Computed values

[RPBE] face-centered cubic Co, substitutional gallium atom: local moment on the solute = -0.1 μB, change in the total moment from the defect = -2.8 μB